Calculated properties

| compound | system | functional | remark | vertical level above valence band of 4H-SiC (charge +1 to 0) [eV] | relaxation energy after the vertical transition (charge +1 to 0) [eV] | vertical level above valence band of 4H-SiC (charge 0 to +1) [eV] | relaxation energy after the vertical transition (charge 0 to +1) [eV] | mass-weighted displacement ΔQ between the charge states (+1/0) [amu^½ Å] |
|---|---|---|---|---|---|---|---|---|
| interstitial H defect in the near-interface region of a SiO₂/4H-SiC(11̄00) stack | 2.9 Å into the 4H-SiC from interface 1, bonded to 1 C + 1 Si at charge +1, bonded to 3 Si at charge -1 | HSE06 | one site in one model; a metastable level; this method missed its lab check; includes rebonding | 3.15 | 0.67 | 1.47 | 1.00 | 2.2 |